First-principles data

| Formula | Symmetry | System | Method | Result |
|---|---|---|---|---|
| MgIrNiIn | F-43m, No. 216 | - | PET-OMat-S (machine-learned potential) | E_form -0.2 eV/atom |
| Mg2PN3 | Cmc2_1, No. 36 | +2.4% biaxial strain in the (100) plane, other dimensions held | DD-r2SCANH | computed smallest direct gap 6.635 eV |
| Al4NbGa3 | I4/mmm, No. 139 | - | DFT (r2SCAN) | computed band gap Eg 0.0 eV |
| Y2AuCu | Fm-3m, No. 225 | - | PET-MAD-S 1.6 (machine-learned potential) | E_form -0.6 eV/atom |
| Ti2PtTe6 | C2/m | at 6 GPa | rVV10 | N(E) within ~0.2 eV of EF 0.627 states/eV per atom |
| Cd4Zn4Se7Te | P3m1, No. 156 | - | MACE-MPA-0+D3(BJ) (machine-learned potential) | C44 10.98 GPa; ν_VRH 0.367; polycrystalline longitudinal elastic wave velocity vl 3.614 km/s; transverse wave speed cT in a polycrystalline solid 1.658 km/s; θD^el 186.8 K |
| CaBi2O4 | Fd-3m, No. 227 | - | MACE-MPA-0+D3(BJ) (machine-learned potential) | bulk modulus B 106 GPa |
| Sc2In2Al3N7 | Cm, No. 8 | -2.4% uniaxial strain along [010] | DFT (r2SCAN) | hole eff. mass (directional harmonic avg.) 1.160 m_e; strain energy 5.171 meV atom⁻¹; uniaxial normal stress (compression negative) -6.526 GPa |